First-principles data

Task: estimate the r2SCAN+rVV10 with HSE06 band edges result for cubic FeCo (110)/tetragonal NaMgAs (101) (remark: this method failed a lab check: a barrier's change between two metals on one substrate).
Answer: electron barrier 1.16 eV and hole barrier 0.60 eV

Task: estimate the r2SCAN+rVV10 result for Bi(0001) on MgB-ended MgB2(10−14) (aluminium diboride structure) (remark: this method failed its lab check).
Answer: work of separation 0.98 J/m², work of adhesion (at most twice the metal's surface energy) 0.62 J/m² and contact angle 0 degrees

Q: What does r2SCAN+rVV10 give for F-43m CdS(110) on P-4m2 AlGaAs2(100) [zincblende (110)], fit 3 (remark: this method missed its lab check)?
A: The valence offset (film less substrate) is -1.09 eV and the conduction offset (film less substrate) is -0.94 eV.

Task: estimate the r2SCAN+rVV10 result for P63/mmc Ru(0001) on Fm-3m Mg2Ge(111) (remark: this method failed a lab check: work of separation).
Answer: work of separation 2.16 J/m²

Task: estimate the r2SCAN+rVV10 result for cubic PbS (100) with a tetragonal ScVO4 (110) overlayer.
Answer: work of separation 0.30 J/m², shortest distance across 2.79 Å and interface dipole 0.68 eV

Q: What does r2SCAN+rVV10 give for a Mo (110) coating on MgSiN2 (010)?
A: The spacing is 1.84 Å.

Q: What does r2SCAN+rVV10 give for a Cr (110) coating on CoSi (001)?
A: The spacing is 1.91 Å.

Task: estimate the r2SCAN+rVV10 result for Fm-3m Yb(100) on I41/amd TiO2(112) (remark: this method failed a lab check: work of separation).
Answer: work of separation 2.10 J/m²

Task: estimate the r2SCAN result for crystalline Mo3Ta on amorphous Al2O3 with 4.5 O/nm² between them (remark: a learned potential made the glass).
Answer: work function of the parted electrode 4.993 eV and unrelaxed work of separation 2.058 J/m²

Q: What does r2SCAN give for Be in place of Ga at the interface of Pt(001) on GaN(0001) (0.71×10¹⁴ per cm²) (remark: the reference site may not be converged; an idealized interface; this method failed its lab check on Si and Ge)?
A: The segregation energy (from the interior of GaN) is -0.32 eV.

Task: estimate the r2SCAN+rVV10 result for hexagonal Mo2GaC (0001) with a hexagonal TiB2 (0001) overlayer.
Answer: work of separation 6.89 J/m², shortest distance across 2.40 Å and contact potential 1.46 eV

Task: estimate the r2SCAN+rVV10 result for cubic MgAl2O4 (111) with an orthorhombic Tl2BeF4 (100) overlayer.
Answer: work of separation 2.16 J/m², shortest distance across 1.85 Å and interface dipole 1.13 eV

Q: What does r2SCAN+rVV10 with HSE06 band edges give for rhombohedral Pt3Te4 (0001)/tetragonal PtS (101) (remark: this method failed a lab check: a barrier's change between two metals on one substrate)?
A: The electron barrier is 0.83 eV and the hole barrier is 0.74 eV.

Task: estimate the r2SCAN+rVV10 result for tetragonal CuAlS2 (101) with a rhombohedral YOF (0001) overlayer.
Answer: work of separation 0.48 J/m², shortest distance across 1.70 Å and interface dipole -1.53 eV

Q: What does a dielectric-dependent hybrid + SOC give for Sr0.5Pb0.5SnO3/Sr0.5Ca0.5Hf0.25Ti0.75O3 on NdScO3(001)?
A: The hole barrier from the first layer into the second is 0.518 eV, the theoretical first layer's gap is 3.345 eV and the theoretical second layer's gap is 3.839 eV.

Q: What does r2SCAN with hybrid band edges give for amorphous Zr0.9Be0.1O1.9 on GaN (remark: a learned potential made the glass; this method failed a lab check: barrier for electrons)?
A: The electron barrier is 1.45 eV.

Task: estimate the r2SCAN result for Pt substituting for Ti at the TiN(001)/Si(001) interface (0.67 x 10^14 cm^-2) (remark: the contact is strongly strained; an idealized interface; this method failed its lab check).
Answer: segregation energy (from the interior of TiN) -4.24 eV

Q: What does r2SCAN with HSE06 band edges give for HfZn2 on Si(110) (remark: this method failed its lab check)?
A: The electron barrier is 0.34 eV and the hole barrier is 0.78 eV.

Q: What does r2SCAN+rVV10 with HSE06 band edges give for a tetragonal ZrO2 (001)/cubic AlP (100) junction?
A: The valence offset (film less substrate) is -3.26 eV and the conduction offset (film less substrate) is 0.17 eV.

Task: estimate the r2SCAN+rVV10 result for cubic AlSb (110) with a cubic AcH2 (110) overlayer (remark: this method failed a lab check: work of separation).
Answer: work of separation 1.64 J/m²

Q: What does dielectric-dependent PBE0 give for amorphous Ti0.6Sc0.4O1.31N0.33 on Si (remark: a learned potential made the glass; this method failed its lab check)?
A: The theoretical insulator gap is 3.796 eV.

Q: What does r2SCAN+rVV10 give for Fm-3m Ca(111) on P63/mmc K3As(10-10)?
A: The shortest distance across is 2.83 Å and the interface dipole is 1.34 eV.

Task: estimate the r2SCAN+rVV10 result for an Ag (111) coating on SrO (110) (remark: this method failed a lab check: a work of adhesion's change between two substrates).
Answer: work of separation 1.07 J/m², work of adhesion (at most twice the metal's surface energy) 1.07 J/m² and contact angle 98 degrees

Q: What does r2SCAN+rVV10 give for a Sb (0001) coating on BeO (11−20) (remark: this method failed a lab check: a work of adhesion's change between two substrates)?
A: The work of separation is 0.24 J/m², the work of adhesion (at most twice the metal's surface energy) is 0.24 J/m² and the contact angle is 102 degrees.